First-principles data

Crystal, Symmetry, Functional, Average bond length from Ge to its 10 closest atoms [angstrom], Average bond length from Si to its 10 closest atoms [angstrom]
TiNb2Si5Ge, C2, r²SCAN, 2.711, 2.699